Simulation summary

r2SCAN run on ordered Mg0.5Hg0.5Se (#122), temperature: 300 finished: LTC in the direction of easiest heat flow at 300 K from the phonon Boltzmann equation at the r2SCAN level = 0.83 W/m-K, isotopically pure average lattice thermal conductivity at 300 K (r2SCAN, BTE) = 0.76 W/m-K, Γ_4ph/Γ_total of heat-carrying phonons (r2SCAN, 300 K) = 35.8 %, phonon mean free path at which the normalized cumulative κL reaches 0.5 (BTE with r2SCAN, T = 300 K) = 23.5 nm, lattice thermal conductivity along the a axis at 300 K from the Boltzmann transport equation with r2SCAN = 0.71 W/m-K, lattice thermal conductivity along the b axis at 300 K (BTE, r2SCAN) = 0.71 W/m-K
r2SCAN, with independent particles run on Li4Ba3Bi4 (#71) finished: extinction coefficient κ of the film at a wavelength of 365 nm = 2.65, refractive index n of the film at 365 nm = 3.14
HSE06 run on AgCu2TaS4 (#111) finished: theoretical minimum vertical gap between the valence and conduction bands = 3.36 eV, theoretical band gap including spin-orbit coupling = 2.75 eV
anisotropic Eliashberg theory in PBEsol run on MgNi6ZnN2 (#225) finished: superconducting critical temperature Tc (anisotropic Migdal–Eliashberg) = 13.1 K
r2SCAN run on Mo2CoBe3 (#194) finished: E_form = -0.26 eV/atom
r2SCAN+rVV10, for the best-conducting or the mean polarisation run on Sc3AsTe (P21/m) (remark: above a zero of ε1 at 1.45 eV that is too damped to count) finished: ħω_p of the lowest plasmon (most conductive polarisation or polarisation average) = 16.54 eV
r2SCAN with the gap of HSE06, with independent particles run on perovskite lanthanum indium oxide finished: extinction coefficient κ of the film at a wavelength of 633 nm = 0.00, refractive index n of the film at 633 nm = 2.08
r2SCAN run on hexagonal Mn3Ge(0001) slab (#194) finished: surface formation energy = 1.26 J/m²
r2SCAN run on TiTaMo (#107) finished: atomic volume = 16.7 A^3/atom
r2SCAN+rVV10 run on Cd2AsI (#33) finished: atomic volume = 33.2 A^3/atom
r2SCAN run on pyrite-type tin(IV) oxide finished: net magnetic moment μ = 0.00 μ_B/atom
r2SCAN run on Rh2TiSn (#139) finished: net magnetic moment μ = 0.00 μ_B/atom
r2SCAN+rVV10 run on ZnSiBi2(2 1 1) slab (#115) finished: surface formation energy = 0.52 J/m²
rev-vdW-DF2 run on 3R-niobium(IV) selenide (#160) finished: E_form = -0.87 eV/atom
r2SCAN+rVV10 run on copper indium phosphorus selenide (#148) finished: modulus of rigidity (G) = 18 GPa, Young modulus = 45 GPa
strained cells' levels (r2SCAN, without spin-orbit coupling) run on K2Mg2Si2O7 (#162) finished: electron deformation potential = 6.4 eV
r2SCAN run on Sc3AlB4 (#47) finished: lowest principal value of ρe-ph at 300 K from r2SCAN with any correction for spin-orbit interaction = 10.69 μΩ cm
HSE06 run on TlCuZrTe3 (Cmcm) finished: theoretical minimum vertical gap between the valence and conduction bands = 0.37 eV, volumetric mass density = 7.13 g/cm3, E_hull (compound itself excluded from the hull) = -8 meV per atom
r2SCAN run on Fe5Ni2 (#139) finished: net magnetic moment μ = 2.18 μ_B/atom
HSE06 run on Cs2Mg3SnP4 (Cm), temperature: 300 finished: κL along the highest-κL direction (BTE, HSE06, 300 K) = 3.20 W/m-K, Tr(κL)/3 of the isotope-pure crystal at 300 K from the phonon Boltzmann equation with HSE06 = 2.16 W/m-K, 4-phonon scattering normalised by total scattering for heat-transporting modes at 300 K (phonon Boltzmann equation, HSE06 hybrid DFT) = 10.5 %, phonon mean free path at which the normalized cumulative κL reaches 0.5 (BTE with HSE06, T = 300 K) = 28.3 nm, κph(300 K) along a from HSE06 Boltzmann transport calculations = 1.36 W/m-K, BTE-calculated LTC along the b axis at 300 K using HSE06 = 3.20 W/m-K
r2SCAN run on Ti5GeSi2(1 1 2) slab (#140) finished: vacuum work function = 3.44 eV
PBEsol run on Sc7In3 (Immm) finished: modulus of rigidity (G) = 38 GPa, Young modulus = 96 GPa
AMSET without the carriers' screening of phonons (r2SCAN's bands fitted to HSE06's, with spin-orbit coupling) run on Ta2Pd3Se8 (#55) finished: AMSET-calculated hole mobility μh at 300 K = 26 cm²/(V s), AMSET-calculated p-type power factor maximized over carrier concentration at 300 K = 9.9 μW/(cm K²), AMSET thermopower at 300 K for 10¹⁹ cm⁻³ hole doping = 414 μV K⁻¹, figure of merit zT at 300 K and optimal hole doping, using an assumed value of κl = 0.26, hole drift mobility along the second-best axis at T = 300 K from AMSET = 27 cm²/(V s), polar optical phonon scattering rate of holes in the pure crystal at 300 K = 36.8 per ps
r2SCAN+rVV10 run on Y3Sb2Te(1 0 3) slab (#71) finished: vacuum work function = 3.30 eV